DFT results

OH-terminated amorphous HfO₂ (6.7 OH nm⁻²), reaction O-[C3H9Si]* + Y(MeCp)3 → O-Y(MeCp)2* + [C3H9Si]MeCp (Y(MeCp)3 = tris(methylcyclopentadienyl)yttrium) at a full inhibitor layer of (dimethylamino)trimethylsilane (bound by SiMe3(NMe2) + H* → SiC3H9* + C2H7N; 2.5 per nm²), less one molecule per cell,, 1.19 nm² surface unit cell, gas-phase pressure of 10 Pa | transition-state theory on rev-vdW-DF2//r2SCAN+rVV10 (remark: not checked against measurements; a higher saddle may lie on the way; a spectator ligand has slipped on or left its metal; one patch of a glass that a learned potential made; with estimated vibrations) | log10(net TOF / s⁻¹) at 150 °C, without competing reactions: -34.5 | log10(net TOF / s⁻¹) at 250 °C, without competing reactions: -28.6 | log10(net TOF / s⁻¹) at 350 °C, without competing reactions: -24.6